DFT results

## amorphous SiO2 with 4.1 OH per nm², reaction O-[C3H9Si]* + HfCp(OMe)3 → O-Hf(C5H5)(OMe)2* + [C3H9Si]OMe (HfCp(OMe)3 = (cyclopentadienyl)trimethoxohafnium) at a full inhibitor layer of (dimethylamino)trimethylsilane (bound by SiMe3(NMe2) + H* → SiC3H9* + C2H7N; 2.8 per nm²), less one molecule per cell,, 1.45 nm² cell, gas at 10 Pa
transition-state theory on HSE06-D3(BJ)//r²SCAN+rVV10 results
remark: not checked against measurements; an unconfirmed saddle; one patch of a glass that a learned potential made; the slab has a lower form; with estimated vibrations
log10(k/s⁻¹) from the adsorbed state at 250 °C: -9.3